According to rev-vdW-DF2, CsN$_{2}$ (cesium nitride) [I4/mmm, no. 139] has a volume per atom of 25.3 Å³ per atom.

According to B3PW91, HgAu$_{2}$SiS$_{3}$Te [Cm, no. 8] ((001)-plane biaxial strain: +1.5%) has a volume per atom of 27.6 Å³ per atom.

According to vdW-DF3-opt2, ordered TiS$_{0.4}$Se$_{1.2}$Te$_{0.4}$ [P3m1, no. 156] ((0001)-plane biaxial strain: +2%) has a volume per atom of 22.5 Å³ per atom.

At the DFT-PBEsol level, CuAu-ordered Ga$_{0.5}$Al$_{0.5}$As [P$\bar{4}$m2, no. 115] ((100)-plane biaxial strain: -1.5%) shows a volume per atom of 22.5 Å³ per atom.